Computed values

HSE06 on r2SCAN geometries gives an In atom (bonded to 6 O; 2.66 Å from the defect) at interstitial H (charge +1; as a hydroxyl; nearest metals Ga at 2.2 Å, Ga at 2.5 Å, In at 2.7 Å, In at 2.8 Å and Ga at 2.8 Å) in a-In-Ga-O (cation ratio In:Ga = 2:1) (remark: such values missed their lab check, which had only other elements; a learned potential made the glass) a ¹¹⁵In C_Q of 230 MHz.

r2SCAN meta-GGA predicts that an In atom (bonded to 6 O at 2.08 to 2.33 Å) in a-In-Zn-O (cation ratio In:Zn = 5:1) (defect-free, quenched sample 6) (remark: such values missed their lab check, which had only other elements; a learned potential made the glass) has a ¹¹⁵In C_Q of -185 MHz and a ηQ of 0.82.

HSE06 on r2SCAN geometries gives an In atom (bonded to 6 O at 2.16 to 2.28 Å) in a-In–Ga–Zn–O with cation ratio In:Ga:Zn = 2:3:1 (defect-free, quenched sample 3) (remark: such values missed their lab check, which had only other elements; a learned potential made the glass; the sign means little, as η is near 1) a ¹¹⁵In C_Q of 163 MHz.

LAK on r2SCAN geometries predicts that an In atom (bonded to 5 O; 2.87 Å from the defect) at interstitial H (charge +1; as a hydroxyl; nearest metals Zn at 2.4 Å, Zn at 2.6 Å, In at 2.7 Å, In at 2.9 Å and In at 2.9 Å) in a-In-Zn-O (cation ratio In:Zn = 2:1) (remark: such values missed their lab check, which had only other elements; a learned potential made the glass) has a ¹¹⁵In C_Q of -101 MHz.

LAK on r2SCAN geometries predicts that an In atom (bonded to 6 O; to 5 O without the defect; 2.86 Å from the defect) at interstitial H (charge -1; as a hydroxyl; nearest metals Ga at 2.3 Å, Ga at 2.5 Å, In at 2.6 Å, Ga at 2.6 Å and In at 2.9 Å) in amorphous In-Ga oxide (In:Ga = 1:1) (remark: such values missed their lab check, which had only other elements; a learned potential made the glass; metals trap two of the electrons, and in HSE06 such forms are almost never as stable as charge +1; includes a lasting rearrangement of the glass; the sign means little, as η is near 1) has a ¹¹⁵In C_Q of 176 MHz.

r2SCAN meta-GGA predicts that an In atom (bonded to 6 O at 2.15 to 2.64 Å) in a-In-Ga-O (cation ratio In:Ga = 3:1) (defect-free, quenched sample 5) (remark: such values missed their lab check, which had only other elements; a learned potential made the glass) has a ¹¹⁵In C_Q of 253 MHz and a ηQ of 0.05.

r2SCAN meta-GGA predicts that an In atom (bonded to 4 O and 1 H; to 5 O without the defect; 2.07 Å from the defect) at an O vacancy holding two H (charge 0; as two H on metals; the missing O was bonded to 1 In, 1 Ga and 1 Zn; nearest metals Ga at 1.8 Å, Zn at 1.9 Å, In at 2.2 Å, Ga at 3.2 Å and Ga at 3.5 Å) in a-In–Ga–Zn–O with cation ratio In:Ga:Zn = 3:2:1 (remark: such values missed their lab check, which had only other elements; a learned potential made the glass) has a ¹¹⁵In C_Q of -180 MHz and a ηQ of 0.43.

HSE06 on r2SCAN geometries gives an In atom (bonded to 5 O; 3.65 Å from the defect) at an O vacancy holding two H (charge 0; as two H on metals; the missing O was bonded to 1 In and 2 Ga; nearest metals Ga at 2.0 Å, Ga at 2.2 Å, In at 2.3 Å, Ga at 2.8 Å and Ga at 3.5 Å) in amorphous In-Ga oxide (In:Ga = 1:2) (remark: such values missed their lab check, which had only other elements; a learned potential made the glass) a ¹¹⁵In C_Q of 338 MHz.

r2SCAN meta-GGA predicts that an In atom (bonded to 5 O; 3.98 Å from the defect) at an O vacancy with one H 2.8 Å away (charge -1; as H on metal; the missing O was bonded to 4 In; the metals nearest to the vacant site are In at 1.8 Å, In at 2.1 Å, In at 2.1 Å, In at 2.6 Å and In at 3.7 Å) in amorphous In2O3 (remark: such values missed their lab check, which had only other elements; a learned potential made the glass; it may ionize in a larger cell; metals trap two of the electrons, and in HSE06 such forms are almost never as stable as charge +1) has a ¹¹⁵In C_Q of 128 MHz and a ηQ of 0.86.